Simulation summary

## orthorhombic HgO
PBEsol0 results
remark: doubtful: it includes the strain energy of another functional's geometry
structural energy difference relative to the P3221 form: -4.33 meV atom⁻¹